SevenNet-l3i5 (machine-learned potential) predicts that a cinnabar-type cadmium telluride(10-10) slab (5.3 Å film) has a surface energy of 0.17 J/m2.
r2SCAN+D3(BJ) gives a tetragonal SrAg2Si2(100) slab (I4/mmm) (4.4 Å film) (remark: doubtful: it includes the strain energy of another functional's geometry) a surface energy of 1.23 J/m2.
RPBE gives the (111) surface of Ni3Si (Pm-3m) (6.0 Å film) (remark: doubtful: it includes the strain energy of another functional's geometry) a surface energy of 1.79 J/m2.
r2SCAN predicts that an orthorhombic SRO(001) slab (11.1 Å film) (remark: doubtful: it includes the strain energy of another functional's geometry) has a surface energy of 1.37 J/m2.
r2SCAN+SOC gives a trigonal In2CS(11-20) slab (P3m1) (5.7 Å film) (remark: doubtful: it includes the strain energy of another functional's geometry) a surface energy of 0.95 J/m2.
WC predicts that a monoclinic In3PAsSb(010) slab (Cm) (4.4 Å film) (remark: doubtful: it includes the strain energy of another functional's geometry) has a surface energy of 0.46 J/m2.
WC predicts that a tetragonal MoGeSi(110) slab (I4mm) (11.6 Å film) (remark: doubtful: it includes the strain energy of another functional's geometry) has a surface energy of 2.14 J/m2.
PBE predicts that the (110) surface of Pt2Mo-type MoNi2 (Immm) (4.2 Å film) (remark: doubtful: it includes the strain energy of another functional's geometry) has a surface energy of 2.12 J/m2.